Formula, Space group, Theory, Fractional change in magnetic moment per fractional change in volume, Incompressibility K [GPa]
Zr5TaZn4, P4/mmm, DFT-r2SCAN, 5.51, 116
CrTa3Se8, No. 187, r2SCAN+rVV10, 0.64, 34.5